With r2SCAN+rVV10, we obtain for Gd,Sc-codoped t-ZrO2 (P42/nmc) with 3.12% Gd and 3.12% Sc on the cation sublattice and 1.56% of O sites vacant for charge compensation (0 GPa, Zr30GdScO63 quasirandom supercell, single configuration) (remark: not checked against measurements) a shortest cell edge in the pseudocubic setting of 5.092 angstrom, a median of the three pseudocubic lattice parameters of 5.092 angstrom and a longest pseudocubic lattice constant of 5.188 angstrom.
Calculations on the tetragonal (P42/nmc) phase of ZrO2 doped with Al on 6.25% of cation sites, with 1.56% of the O sites vacant for charge compensation (ε_xx = ε_yy = -2% referred to the polar phase's (001) plane, this phase's own lowest-energy orientation, one SQS realization, Zr30Al2O63) with r²SCAN (remark: not checked against measurements) yield a shortest cell edge in the pseudocubic setting of 4.953 angstrom, a median of the three pseudocubic lattice parameters of 5.122 angstrom and a longest pseudocubic lattice constant of 5.171 angstrom.
With r2SCAN+rVV10, we obtain for antipolar orthorhombic (Pbca) Hf0.5Zr0.5O2 with Fe on 12.5% of the cation sites and compensating vacancies on 3.12% of the O sites (stress-free, one quasi-random Hf14Zr14Fe4O62 cell) (remark: not checked against measurements) a shortest cell edge in the pseudocubic setting of 5.016 angstrom, a median of the three pseudocubic lattice parameters of 5.029 angstrom and a longest pseudocubic lattice constant of 5.201 angstrom.
With LDA, we obtain for Ga/Sc co-doped ZrO2 (3.12/3.12 cat.%, antipolar o-phase, Pbca) with 1.56% of its O sites vacant for charge balance (0 GPa, Zr30GaScO63 quasirandom supercell, single configuration) (remark: not checked against measurements) a shortest cell edge in the pseudocubic setting of 4.982 angstrom, a median of the three pseudocubic lattice parameters of 5.032 angstrom and a longest pseudocubic lattice constant of 5.196 angstrom.
Calculations on the tetragonal (P42/nmc) phase of ZrO2 doped with Be on 3.12% of cation sites, with 1.56% of the O sites vacant for charge compensation (0 GPa, Zr31BeO63 quasirandom supercell, single configuration) with GGA-PBEsol (remark: not checked against measurements) yield a shortest cell edge in the pseudocubic setting of 5.066 angstrom, a median of the three pseudocubic lattice parameters of 5.068 angstrom and a longest pseudocubic lattice constant of 5.170 angstrom.
With r²SCAN, we obtain for tetragonal (P42/nmc) HfO2 with Ti on 6.25% of the cation sites (clamped to the polar phase's (001) plane at -1% biaxial strain, in its own lowest orientation, one quasi-random Hf30Ti2O64 cell) (remark: not checked against measurements; the tetragonal cell is distorted, and is tetragonal only on average) a shortest cell edge in the pseudocubic setting of 4.961 angstrom, a median of the three pseudocubic lattice parameters of 5.126 angstrom and a longest pseudocubic lattice constant of 5.190 angstrom.
Calculations on tetragonal P42/nmc Hf0.5Zr0.5O2 with Ce substituting 6.25% of the cations (ε_xx = ε_yy = -3% referred to the polar phase's (001) plane, this phase's own lowest-energy orientation, one SQS realization, Hf15Zr15Ce2O64) with r²SCAN (remark: not checked against measurements) yield a shortest cell edge in the pseudocubic setting of 4.926 angstrom, a median of the three pseudocubic lattice parameters of 5.127 angstrom and a longest pseudocubic lattice constant of 5.281 angstrom.
With r²SCAN, we obtain for Ga,Nb co-doped antipolar orthorhombic Pbca ZrO2 with 6.25% Ga and 6.25% Nb on the cation sites (0 GPa, Zr28Ga2Nb2O64 quasirandom supercell, single configuration) (remark: not checked against measurements) a shortest cell edge in the pseudocubic setting of 5.017 angstrom, a median of the three pseudocubic lattice parameters of 5.077 angstrom and a longest pseudocubic lattice constant of 5.242 angstrom.
With GGA-PBEsol, we obtain for orthorhombic antipolar ZrO2 (space group No. 61, Pbca) containing magnesium on 3.12% of its cation sites and charge-balancing oxygen vacancies on 1.56% of its O sites (ε_xx = ε_yy = -3% referred to the polar phase's (111) plane, this phase's own lowest-energy orientation, one SQS realization, Zr31MgO63) (remark: not checked against measurements) a shortest cell edge in the pseudocubic setting of 4.980 angstrom, a median of the three pseudocubic lattice parameters of 5.036 angstrom and a longest pseudocubic lattice constant of 5.184 angstrom.
With LDA, we obtain for monoclinic P21/c HfO2 co-doped with La (6.25%) and Ta (6.25%) on the cation sublattice (0 GPa, Hf28La2Ta2O64 quasirandom supercell, single configuration) (remark: not checked against measurements) a shortest cell edge in the pseudocubic setting of 5.083 angstrom, a median of the three pseudocubic lattice parameters of 5.175 angstrom and a longest pseudocubic lattice constant of 5.230 angstrom.
With r²SCAN, we obtain for antipolar orthorhombic (Pbca) ZrO2 with Si on 12.5% of the cation sites, with the dopants filling adjacent cation planes in turn, normal to the polar phase's a axis (unstrained Zr28Si4O64 supercell) (remark: not checked against measurements) a shortest cell edge in the pseudocubic setting of 5.031 angstrom, a median of the three pseudocubic lattice parameters of 5.104 angstrom and a longest pseudocubic lattice constant of 5.162 angstrom.
Calculations on tetragonal P42/nmc Hf0.5Zr0.5O2 with Te substituting 6.25% of the cations (0 GPa, Hf15Zr15Te2O64 quasirandom supercell, single configuration) with GGA-PBEsol (remark: not checked against measurements) yield a shortest cell edge in the pseudocubic setting of 5.082 angstrom, a median of the three pseudocubic lattice parameters of 5.085 angstrom and a longest pseudocubic lattice constant of 5.203 angstrom.
With r²SCAN, we obtain for orthorhombic antipolar ZrO2 (space group No. 61, Pbca) containing neodymium on 6.25% of its cation sites and charge-balancing oxygen vacancies on 1.56% of its O sites (0 GPa, Zr30Nd2O63 quasirandom supercell, single configuration) (remark: not checked against measurements) a shortest cell edge in the pseudocubic setting of 5.071 angstrom, a median of the three pseudocubic lattice parameters of 5.137 angstrom and a longest pseudocubic lattice constant of 5.293 angstrom.
With r2SCAN+rVV10, we obtain for (Gd, Ti)-codoped Pbcn HfO2 with 12.5% Gd and 6.25% Ti on the cation sublattice and 3.12% compensating vacancies on the O sublattice (0 GPa, Hf26Gd4Ti2O62 quasirandom supercell, single configuration) (remark: not checked against measurements) a shortest cell edge in the pseudocubic setting of 5.023 angstrom, a median of the three pseudocubic lattice parameters of 5.212 angstrom and a longest pseudocubic lattice constant of 5.648 angstrom.
Calculations on the P21/c monoclinic phase of Hf0.5Zr0.5O2 with Ba dopants at 6.25% of cation sites and charge-neutralizing O vacancies at 3.12% of sites (ε_xx = ε_yy = -2% referred to the polar phase's (001) plane, this phase's own lowest-energy orientation, one SQS realization, Hf15Zr15Ba2O62) with LDA (remark: not checked against measurements) yield a shortest cell edge in the pseudocubic setting of 4.892 angstrom, a median of the three pseudocubic lattice parameters of 5.136 angstrom and a longest pseudocubic lattice constant of 5.317 angstrom.
With LDA, we obtain for the tetragonal (P42/nmc) phase of ZrO2 doped with Lu on 6.25% of cation sites, with 1.56% of the O sites vacant for charge compensation (ε_xx = ε_yy = -2% referred to the polar phase's (111) plane, this phase's own lowest-energy orientation, one SQS realization, Zr30Lu2O63) (remark: not checked against measurements) a shortest cell edge in the pseudocubic setting of 5.016 angstrom, a median of the three pseudocubic lattice parameters of 5.023 angstrom and a longest pseudocubic lattice constant of 5.093 angstrom.
Calculations on bismuth-doped o-HfO2 (Pbcn), dopant content 12.5% of cation sites, compensating oxygen-vacancy content 3.12% of oxygen sites (0 GPa, Hf28Bi4O62 quasirandom supercell, single configuration) with LDA (remark: not checked against measurements) yield a shortest cell edge in the pseudocubic setting of 4.956 angstrom, a median of the three pseudocubic lattice parameters of 5.163 angstrom and a longest pseudocubic lattice constant of 5.594 angstrom.
With GGA-PBEsol, we obtain for monoclinic (P21/c) ZrO2 with Sr on 3.12% of the cation sites and compensating vacancies on 1.56% of the O sites (clamped to the polar phase's (111) plane at +1% biaxial strain, in its own lowest orientation, one quasi-random Zr31SrO63 cell) (remark: not checked against measurements) a shortest cell edge in the pseudocubic setting of 4.950 angstrom, a median of the three pseudocubic lattice parameters of 5.111 angstrom and a longest pseudocubic lattice constant of 5.319 angstrom.
With r²SCAN, we obtain for monoclinic P21/c ZrO2 co-doped with Sc (6.25%) and Nb (6.25%) on the cation sublattice (0 GPa, Zr28Sc2Nb2O64 quasirandom supercell, single configuration) (remark: not checked against measurements) a shortest cell edge in the pseudocubic setting of 5.136 angstrom, a median of the three pseudocubic lattice parameters of 5.209 angstrom and a longest pseudocubic lattice constant of 5.317 angstrom.
With GGA-PBEsol, we obtain for monoclinic (P21/c) Hf0.5Zr0.5O2 with Ba on 3.12% of the cation sites and compensating vacancies on 1.56% of the O sites (clamped to the polar phase's (111) plane at +1% biaxial strain, in its own lowest orientation, one quasi-random Zr16Hf15BaO63 cell) (remark: not checked against measurements) a shortest cell edge in the pseudocubic setting of 4.935 angstrom, a median of the three pseudocubic lattice parameters of 5.103 angstrom and a longest pseudocubic lattice constant of 5.305 angstrom.
With LDA, we obtain for antipolar orthorhombic (Pbca) HfO2 with Pb on 3.12% of the cation sites and compensating vacancies on 1.56% of the O sites (stress-free, one quasi-random Hf31PbO63 cell) (remark: not checked against measurements) a shortest cell edge in the pseudocubic setting of 4.943 angstrom, a median of the three pseudocubic lattice parameters of 5.021 angstrom and a longest pseudocubic lattice constant of 5.191 angstrom.
Calculations on P21/c monoclinic ZrO2 with cation-site Sc (12.5%) and anion-site F (6.25%) (0 GPa, Zr28Sc4O60F4 quasirandom supercell, single configuration) with LDA (remark: not checked against measurements) yield a shortest cell edge in the pseudocubic setting of 5.094 angstrom, a median of the three pseudocubic lattice parameters of 5.156 angstrom and a longest pseudocubic lattice constant of 5.253 angstrom.
With r²SCAN, we obtain for non-polar orthorhombic (Pbcn) HfO2 with Si on 6.25% of the cation sites (clamped to the polar phase's (001) plane at -2% biaxial strain, in its own lowest orientation, one quasi-random Hf30Si2O64 cell) (remark: not checked against measurements) a shortest cell edge in the pseudocubic setting of 4.897 angstrom, a median of the three pseudocubic lattice parameters of 5.192 angstrom and a longest pseudocubic lattice constant of 5.638 angstrom.
With LDA, we obtain for Pca2₁ Hf0.5Zr0.5O2 with 3.12% Ca on cation sites, compensated by vacancies on 1.56% of O sites (ε_xx = ε_yy = -2% referred to the polar phase's (111) plane, this phase's own lowest-energy orientation, one SQS realization, Zr16Hf15CaO63) (remark: not checked against measurements) a shortest cell edge in the pseudocubic setting of 4.973 angstrom, a median of the three pseudocubic lattice parameters of 5.005 angstrom and a longest pseudocubic lattice constant of 5.153 angstrom.
With r2SCAN+rVV10, we obtain for antipolar orthorhombic (Pbca) HfO2 with Ce on 37.5% of the cation sites (stress-free, one quasi-random Hf20Ce12O64 cell) a shortest cell edge in the pseudocubic setting of 5.194 angstrom, a median of the three pseudocubic lattice parameters of 5.208 angstrom and a longest pseudocubic lattice constant of 5.328 angstrom.
Calculations on the tetragonal (P42/nmc) phase of Hf0.5Zr0.5O2 doped with Bi on 18.8% of cation sites, with 4.69% of the O sites vacant for charge compensation (0 GPa, Hf13Zr13Bi6O61 quasirandom supercell, single configuration) with LDA (remark: not checked against measurements; the tetragonal cell is distorted, and is tetragonal only on average) yield a shortest cell edge in the pseudocubic setting of 5.117 angstrom, a median of the three pseudocubic lattice parameters of 5.124 angstrom and a longest pseudocubic lattice constant of 5.137 angstrom.
With GGA-PBEsol, we obtain for monoclinic HfO2 (P21/c) (in-plane lattice fixed to the polar phase's (011) plane at 0% biaxial strain, most stable orientation of this phase) (remark: not checked against measurements) a shortest cell edge in the pseudocubic setting of 5.080 angstrom, a median of the three pseudocubic lattice parameters of 5.228 angstrom and a longest pseudocubic lattice constant of 5.383 angstrom.
With r2SCAN+rVV10, we obtain for the P21/c monoclinic phase of ZrO2 with La dopants at 6.25% of cation sites and charge-neutralizing O vacancies at 1.56% of sites (ε_xx = ε_yy = 0% referred to the polar phase's (001) plane, this phase's own lowest-energy orientation, one SQS realization, Zr30La2O63) (remark: not checked against measurements) a shortest cell edge in the pseudocubic setting of 5.087 angstrom, a median of the three pseudocubic lattice parameters of 5.291 angstrom and a longest pseudocubic lattice constant of 5.300 angstrom.
With GGA-PBEsol, we obtain for monoclinic P21/c ZrO2 doped with 12.5% Ce on the cation sites (0 GPa, Zr28Ce4O64 quasirandom supercell, single configuration) a shortest cell edge in the pseudocubic setting of 5.194 angstrom, a median of the three pseudocubic lattice parameters of 5.236 angstrom and a longest pseudocubic lattice constant of 5.357 angstrom.
With r²SCAN, we obtain for Pca2₁ HfO2 with 3.12% Mg on cation sites, compensated by vacancies on 1.56% of O sites (ε_xx = ε_yy = -2% referred to the polar phase's (111) plane, this phase's own lowest-energy orientation, one SQS realization, Hf31MgO63) (remark: not checked against measurements) a shortest cell edge in the pseudocubic setting of 4.999 angstrom, a median of the three pseudocubic lattice parameters of 5.037 angstrom and a longest pseudocubic lattice constant of 5.194 angstrom.
Calculations on antipolar orthorhombic (Pbca) ZrO2 with Gd on 6.25% of the cation sites, Ge on 3.12% of the cation sites and compensating vacancies on 1.56% of the O sites (stress-free, one quasi-random Zr29Gd2GeO63 cell) with LDA (remark: not checked against measurements) yield a shortest cell edge in the pseudocubic setting of 5.013 angstrom, a median of the three pseudocubic lattice parameters of 5.034 angstrom and a longest pseudocubic lattice constant of 5.217 angstrom.
With r2SCAN+rVV10, we obtain for monoclinic Hf0.5Zr0.5O2 (P21/c) (0 GPa, Hf16Zr16O64 quasirandom supercell, single configuration) a shortest cell edge in the pseudocubic setting of 5.109 angstrom, a median of the three pseudocubic lattice parameters of 5.208 angstrom and a longest pseudocubic lattice constant of 5.275 angstrom.